DFT results

r2SCAN+rVV10 predicts that a dilute Sn solute in 1T-HfTe2 [P-3m1] (remark: it replaces Hf) has a heat of solution at saturation of 0.54 eV and a change of volume of 6.8 Å³ per solute atom.
DFT (r2SCAN) gives dilute boron replacing silicon (BSi) in orthorhombic ZrPtSi [Pnma] a heat of solution at saturation of 1.09 eV and a change of volume of -6.6 Å³ per solute atom.
DFT (r2SCAN) predicts that a dilute solid solution of aluminum in orthorhombic LaIrIn2 [Cmcm] (remark: it replaces In) has a heat of solution at saturation of 0.66 eV and a change of volume of -5.2 Å³ per solute atom.
DFT (r2SCAN) gives a dilute solid solution of silicon in eta2-CuAl (remark: it replaces Al) a heat of solution at saturation of 0.45 eV and a change of volume of -2.3 Å³ per solute atom.
DFT (r2SCAN) gives a dilute solid solution of phosphorus in orthorhombic Ti2GeSi3 [C2221] (remark: it replaces Ge) a heat of solution at saturation of 0.35 eV and a change of volume of -4.1 Å³ per solute atom.
DFT (r2SCAN) predicts that a dilute solid solution of aluminum in rhombohedral Ir3Se8 [R-3] (remark: it replaces Ir) has a heat of solution at saturation of 0.58 eV and a change of volume of 4.2 Å³ per solute atom.
DFT (r2SCAN) predicts that a dilute solid solution of aluminum in orthorhombic YCu2 [Imma] (remark: it replaces Cu) has a heat of solution at saturation of 0.30 eV and a change of volume of 4.3 Å³ per solute atom.
DFT (r2SCAN) gives a dilute solid solution of phosphorus in orthorhombic PtSi (remark: it replaces Si) a heat of solution at saturation of 1.40 eV and a change of volume of 1.0 Å³ per solute atom.